DFT results

Compound	Space group	Functional	Result
sodium thallium tin selenide (Na3TlSnSe4)	P-43m, No. 215	r²SCAN	density 3.67 g/cm³; energy above competing phases 88 meV/atom; cohesive energy 2.93 eV/atom
RbTiF5	R32	r2SCAN+U	density 2.92 g/cm³; energy above competing phases 95 meV/atom
intermetallic Ca3LaCu	R-3m, No. 166	r²SCAN	density 2.81 g/cm³; cohesive energy 2.85 eV/atom
GeVBr2Cl2	I212121, No. 24	r2SCAN+U	density 3.51 g/cm³